| crystal | space group | system | functional | remark | result |
|---|---|---|---|---|---|
| MnMoP2 | P63/mmc | - | DFT (PBEsol) | doubtful | spin polarization around the Fermi energy -16.28 % |
| hcp Kr | - | at 1.5 GPa | BEEF-vdW | - | modulus of rigidity (Hill average) 4.12 GPa; polycrystalline Young's modulus (Hill) 11.02 GPa; C11 17.35 GPa; C12 9.60 GPa; C13 6.92 GPa |
| CClN | I4mm | - | rVV10 | - | electron band mass 0.89 m0 |
| Mo5Al2C2N | R-3m | at 5 GPa | DFT (PBEsol) | - | mean atomic volume 12.2 Å^3/atom |
| YSc2Hf3C5N | P1 | - | DFT (PBEsol) | - | calculated bandgap 0.00 eV |
| Sc4Ir2Zn | R-3m | - | DFT (PBEsol) | - | mean atomic volume 18.6 Å^3/atom |
| Mn3Fe3Pd2Ni4 | P2/m | - | DFT (PBEsol) | - | magnetic moment per atom 1.86 Bohr magnetons per atom |
| Y2Zr2Se3S3 | Pm | - | DFT (PBEsol) | doubtful | density of states within about 0.2 eV of the Fermi energy 0.267 states/eV per atom |
| V6AlGa | P-4m2 | -1% biaxial strain in the (001) plane | MS-PBEl | - | density of states within about 0.4 eV of the Fermi energy 1.266 states/eV per atom; spin polarization around the Fermi energy -9.29 %; largest atomic spin magnetic moment 0.476 Bohr magnetons |
| MgZn3Se2Te2 | Cmmm | - | DFT (PBEsol) | without LO-TO splitting | highest optical phonon frequency at Γ 246 cm⁻¹ |
| TiMnRh2 | P4/mmm | on the lattice of ScMnRh2 | DFT (PBEsol) | - | calculated bandgap 0.00 eV |
| Ga2Al2P3Sb | Cm | - | HSE06 hybrid DFT | - | calculated bandgap 1.37 eV |